HSE06 hybrid DFT gives monoclinic AgCsS<sub>3</sub> in C2/c, No. 15 ((001) in-plane biaxial strain of -1%) a longest Ag–X distance (X = first-shell neighbor) of 2.369 Å and a strain along the (001) plane normal of 0.615 %.
r2SCAN meta-GGA predicts that monoclinic AgSe<sub>2</sub>Y in C2/m, No. 12 ((100) in-plane biaxial strain of +3%) has a longest Ag–X distance (X = first-shell neighbor) of 2.982 Å and a strain along the (100) plane normal of -2.304 %.
r2SCAN meta-GGA gives monoclinic AgAl<sub>5</sub>IrY in C2/m, No. 12 (under uniaxial strain of -1% in the [010] direction) a longest Ag–X distance (X = first-shell neighbor) of 2.756 Å and a strain averaged over the two transverse directions of 0.316 %.
r2SCAN meta-GGA gives monoclinic Ag<sub>3</sub>Al<sub>2</sub>Co<sub>2</sub> in C2/m, No. 12 ((001) in-plane biaxial strain of -1.6%) a longest Ag–X distance (X = first-shell neighbor) of 3.091 Å and a strain along the (001) plane normal of 2.741 %.
r2SCAN meta-GGA predicts that weberite-type Ag<sub>2</sub>O<sub>7</sub>Te<sub>2</sub> has a longest Ag–X distance (X = first-shell neighbor) of 2.803 Å.
HSE06 hybrid DFT gives tetragonal ordered Ba<sub>1.5</sub>Ca<sub>0.5</sub>Ag<sub>2</sub>SeTeF<sub>2</sub> in I4mm, No. 107 ((001) in-plane biaxial strain of +2.4%) (remark: doubtful: two programs disagree under PBEsol) a longest Ag–X distance (X = first-shell neighbor) of 3.265 Å.
r2SCAN meta-GGA predicts that monoclinic Ag<sub>3</sub>Au<sub>8</sub> in C2/m, No. 12 ((001) in-plane biaxial strain of -3%) has a longest Ag–X distance (X = first-shell neighbor) of 3.048 Å and a strain along the (001) plane normal of 4.992 %.
HSE06+D3 predicts that C12H8AgN5O3 in C2, no. 5 (at a pressure of 6 GPa) has a longest Ag–X distance (X = first-shell neighbor) of 2.205 Å and a volume strain ε<sub>V</sub> of -20.56 %.
r2SCAN meta-GGA gives monoclinic AgAu<sub>6</sub>Nb in C2/m, No. 12 (under uniaxial strain of -1.2% in the [001] direction) a longest Ag–X distance (X = first-shell neighbor) of 2.972 Å and a strain averaged over the two transverse directions of 0.507 %.
r2SCAN meta-GGA predicts that PdAgCuS4 in Imma (at 3 GPa) has a longest Ag–X distance (X = first-shell neighbor) of 2.458 Å and a volume strain ε<sub>V</sub> of -3.488 %.
DFT (PBEsol) predicts that monoclinic ordered AgCNTe<sub>0.75</sub>S<sub>0.25</sub> in Pm, No. 6 ((001) in-plane biaxial strain of +4.5%) has a longest Ag–X distance (X = first-shell neighbor) of 2.185 Å and a strain along the (001) plane normal of 1.513 %.
r2SCAN meta-GGA gives Ag3P11 in Cm (-1.5% biaxial strain in the (001) plane) a longest Ag–X distance (X = first-shell neighbor) of 2.587 Å and a strain along the (001) plane normal of 1.309 %.
r2SCAN meta-GGA gives orthorhombic AgGePd<sub>2</sub>Si<sub>2</sub>Y<sub>3</sub> in Amm2, No. 38 a longest Ag–X distance (X = first-shell neighbor) of 3.258 Å.
r2SCAN meta-GGA gives Ag2SnSe3 in Cmc21 (-4.5% biaxial strain in the (001) plane) a longest Ag–X distance (X = first-shell neighbor) of 2.675 Å and a strain along the (001) plane normal of 4.628 %.
r2SCAN meta-GGA predicts that orthorhombic AgCoTa in Cmcm, No. 63 (under uniaxial strain of +0.8% in the [010] direction) has a longest Ag–X distance (X = first-shell neighbor) of 3.346 Å and a strain averaged over the two transverse directions of -0.173 %.
DFT (PBEsol) predicts that Ag2HgGeSOTe2 in P1 (-1% biaxial strain in the (001) plane) has a longest Ag–X distance (X = first-shell neighbor) of 2.938 Å and a strain along the (001) plane normal of 1.449 %.